Simulation summary

DFT-r2SCAN predicts that a (041) slab of LiSnI3 (Cmc2_1) has a surface energy of 0.11 J/m².
DFT-HSE06 gives Sn2O3 (P21/c) a calculated band gap of 2.59 eV.
Boltzmann equation in PET-MAD, on a structure that the potential relaxed and DFT didn't predicts that AgZnGaSe3 (Cm) (temperature: 300) has a share of the lattice thermal conductivity that is tunnelling between modes at 300 K by the Boltzmann equation in a learned potential of 3.85 %, a share of the heat-carrying phonons' scattering that is by four-phonon collisions at 300 K by the Boltzmann equation in a learned potential of 22.7 %, a free path beyond which half of the heat is carried at 300 K by the Boltzmann equation in a learned potential of 62.2 nm, a lattice thermal conductivity along a at 300 K by the Boltzmann equation in a learned potential of 2.54 W/(m K), a lattice thermal conductivity along b at 300 K by the Boltzmann equation in a learned potential of 2.42 W/(m K) and a lattice thermal conductivity along c at 300 K by the Boltzmann equation in a learned potential of 2.18 W/(m K).
DFT-r2SCAN gives the (131) surface of Ca5P8 (C2/m) a surface energy of 0.64 J/m².
r²SCAN+U gives Mg2FeNb2O8 (C2/c) (remark: the magnetic order is undecided) a largest atomic moment of 3.43 μB, a magnetisation of 0.32 T and a lead of parallel spins over the best other order of 0.0 meV per magnetic atom.
harmonic phonons (r²SCAN, with PBEsol+U's Born charges) predicts that Na2MgCrF7 weberite has a lowest optical phonon at Γ (negative if imaginary) by r2SCAN of -10 cm⁻¹, a highest phonon at Γ without the LO shift by r2SCAN of 601 cm⁻¹, a lowest phonon among the waves that double the cell (negative if imaginary) by r2SCAN of -41 cm⁻¹, a most imaginary phonon (negative, or 0 if there is none) by r2SCAN of -41 cm⁻¹ and a top of the phonon spectrum by r2SCAN of 657 cm⁻¹.
DFT-HSE06 predicts that K2Ti(AsO4)2 (P-3) has a calculated band gap of 4.88 eV.
DFT-HSE06 gives Gd5Y3O12 (I2_12_12_1) a calculated least direct gap of 5.33 eV and a calculated band gap with spin-orbit coupling of 5.28 eV.
DFT-r2SCAN predicts that a (11-20) slab of MgTa2N3 (P6_3/mcm) has a work function of 3.46 eV.
DFT-r2SCAN predicts that a (110) slab of HfIn (P4/mmm) has a surface energy of 1.38 J/m².
In experiments on HfO2 (P21/c), the band gap is 6.0 eV (monoclinic, approximate). DFT-HSE06 gives monoclinic HfO2 (P2_1/c) a calculated band gap of 5.69 eV.
DFT-HSE06 gives Ba3Sc2O6 (I4/mmm) a calculated band gap of 3.43 eV.
r²SCAN+rVV10 predicts that NaCd4O5 (Immm) has a density of 7.28 g/cm³, an energy above competing phases of 37 meV/atom, a cohesive energy of 3.33 eV/atom and a states at Fermi level of 0.36 per eV per atom.
DFT-r2SCAN gives ScHf3N (Pmn21) a density of 10.57 g/cm³, an energy above competing phases of 73 meV/atom, a cohesive energy of 6.39 eV/atom and a states at Fermi level of 0.68 per eV per atom.
Meep, on r²SCAN gives Sr2CuCoN2 (P4_2/mnm) (gap: HSE06) a mask's difference in best focus between two pitches of 6.7 nm and a contrast of the mask's dense lines of 99.4 %.
DFT-r2SCAN gives MnFe5Ge3 (P-31m) a density of 8.10 g/cm³, an energy above competing phases of 106 meV/atom, a cohesive energy of 4.23 eV/atom and a states at Fermi level of 0.60 per eV per atom.